At the rev-vdW-DF2 level, Re incorporated on the Ge sublattice in Ge₂As₂Te₅ (space group #164) (25% Re doping) (remark: doubtful: the moment doesn't fit the electron count, so bands are partly filled on this k-mesh) shows a net spin moment of the cell of 1.135 μB and a largest spin moment on one atom of 0.946 μB. According to GGA-PBEsol, BaMgCu (space group P4/nmm) has a formation energy of -0.01 eV per atom. At the r2SCAN+rVV10+SOC level, a two-dimensional (2D) nanosheet of Nb₂WS₆ (space group #12) (1L nanosheet) (remark: doubtful: it includes the strain energy of another functional's geometry) shows a formation energy of -1.01 eV per atom. At the HSEsol level, the (10-10) surface of Hf2Mn3Ga (space group P63/mmc) (4.2 Å film) (remark: doubtful: it includes the strain energy of another functional's geometry) shows a surface energy of 0.72 J/m². At the DSH level, In substituting for Ca (site 3 of 3) in breyite (CaSiO3) (space group P-1) (1 in 6) (remark: doubtful) shows a calculated widest gap near the Fermi level of 3.079 eV. According to r²SCAN, NaAg₂PS₄ (space group #121) has a hole mass (harmonic mean over directions) of 0.743 m_e, a shear modulus (Hill average) of 10.78 GPa, a Young's modulus (Hill average) of 29.94 GPa, an elastic constant C11 of 64.87 GPa, an elastic constant C12 of 39.21 GPa and an elastic constant C13 of 41.69 GPa. According to HSE, Sc₂Ni₂Si (space group #15) has a density of states within about 0.2 eV of the Fermi level of 0.451 states/eV per atom. According to HSE, the neutral Ga vacancy (site 2 of 2) in ordered In₀.₅Ga₀.₅N (space group #38) (supercell size: 32 atoms, reference: pure elements) has a formation energy of 7.51 eV. At the SG4 level, MgBeC (space group #216) shows a volume of 9.9 Å³ per atom. According to HSE, the (10-10) surface of CsCaI3 (space group R-3c) (7.5 Å film) has an electron affinity of 1.95 eV. At the optPBE-vdW level, a neutral B interstitial in Sr3Ta2O7 (space group I4/mmm) (24-atom cell, from the pure elements) (remark: doubtful: it includes the strain energy of another functional's geometry) shows a formation energy of 1.49 eV. According to PBE0, Nb incorporated on the Mg sublattice (3-fold site) in low-pressure magnesium boron nitride (sublattice concentration 1/24) (remark: doubtful: the moment doesn't fit the electron count, so bands are partly filled on this k-mesh) has a calculated widest gap near the Fermi level of 1.421 eV, a calculated gap between filled and empty levels of 0.000 eV, a net spin moment of the cell of 2 μB and a largest spin moment on one atom of 0.938 μB.